Calculated properties

crystal  symmetry  functional  ΔE_f [eV atom⁻¹]
Ni4AuIn  F-43m  DFT (r2SCAN)  0.0